Crystal; Space group; Case; Theory; Remark; Result
TiCu₂Al; Pm-3m, no. 221; -; r²SCAN; -; formation energy -0.24 eV per atom
D019 Ti₃In; -; ε_biax = +1% in the (0001) plane; MS2; -; density of states within about 0.2 eV of the Fermi energy 0.901 states/eV per atom
VPtS₄; P-3m1, no. 164; -; MACE-MPA-0 (machine-learned potential); doubtful: it includes the strain energy of another functional's geometry; formation energy -0.53 eV per atom
CuAsTe₃; Cmc2₁, no. 36; -; DFT-LDA; -; theoretical band gap E_g 0.00 eV
AgTlO₂; R-3m, no. 166; ε_biax = +2.4% in the (11-20) plane; SCAN+rVV10; -; "density of states within about 0.2 eV of the Fermi energy 0.214 states/eV per atom; average v_F 2.261 10⁵ m/s"
Ga₅P₂As₂Sb; C2, no. 5; -; r²SCAN; -; "a-axis lattice constant 12.65 angstrom; lattice constant b 5.670 angstrom; c-axis length 8.948 angstrom; volumetric mass density 4.979 g/cm3; ⟨d_NN⟩ 2.411 angstrom; angle β between the conventional lattice vectors a and c 134.8 °"
IrMn3Ag2; Pm; -3% biaxial strain in the (001) plane; r²SCAN; -; "density of states within about 0.2 eV of the Fermi energy 0.521 states/eV per atom; spin polarization ratio near the Fermi energy -21.73 %; highest spin magnetic moment among all atomic sites 4.225 Bohr magnetons; energy relative to the unstrained structure 9.993 meV/atom; average in-plane normal stress (+ tensile, − compressive) -2.562 GPa"
PdNi₃GeSi₃; R3, no. 146; -1% axial strain in the [11-20] direction; GGA-PBEsol; -; "density of states within about 0.2 eV of the Fermi energy 0.365 states/eV per atom; energy relative to the unstrained structure 0.407 meV/atom; uniaxial stress σ (positive in tension) -1.102 GPa"